{"formula": "Ho2O2Se", "sg": "P-3m1", "xc": "HSE", "remark": "4f levels left out", "theoretical bandgap [eV]": 3.1}